DFT results

Cd2TaPd9 in P4/mmm
functional: r2SCAN+D3(BJ)-ATM
density of states within about 0.4 eV of the Fermi level: 0.640 states/eV per atom